Simulation summary

Zr2Fe2Cu (space group C2/c)
functional: DFT-PBEsol
energy of formation: -0.13 eV/atom

La2SbSe, slab cut parallel to the (11-20) plane, parent-cubic {110} orientation, with a thickness of about 9 Å
functional: DFT-PBEsol
density of states within about 0.2 eV of the Fermi level: 0.523 states/eV per atom

SrNi2Ge (space group R-3m)
functional: DFT-r2SCAN
volume: 19.0 Å³/atom

Ag2SbTe2Se (space group Cmc21)
functional: DFT-PBEsol
bulk modulus: 16 GPa

InGa3As3Bi (space group Cm)
functional: PET-OMat-S (machine-learned potential)
volume: 27.3 Å³/atom

PtAu3 (space group I4/mmm), (100) surface, 6.2 Å film
functional: EAM (force field)
surface energy: 0.68 J/m2

Ti5Ru6As (space group Immm), (0 0 1) surface plane, t_film = 6.4 Å
functional: r²SCAN+D3(BJ)
surface energy: 3.37 J/m2

Zr2Ni2Sn (space group P4_2/mnm), (1 0 0) surface plane, t_film = 14.0 Å
functional: vdW-DF
density of states within about 0.2 eV of the Fermi level: 0.719 states/eV per atom

CsHg2GaSe4 (space group I222), (0 0 1) surface plane, t_film = 13.7 Å
functional: DFT (LDA)
calculated smallest direct gap: 1.651 eV

TiTaPtAl3 (space group Amm2), (1 1 0) surface plane, t_film = 8.2 Å
functional: PET-OMAD-S (machine-learned potential)
surface energy: 2.15 J/m2

MgZrPd2 (space group Fm-3m)
functional: DFT-r2SCAN
density of states within about 0.2 eV of the Fermi level: 0.609 states/eV per atom
mean Fermi velocity: 5.462 10⁵ m/s

Zr2PtGa2 (space group P4/mbm)
functional: DFT-PBEsol
lowest optical phonon at the zone centre (negative if imaginary): -57.65 cm⁻¹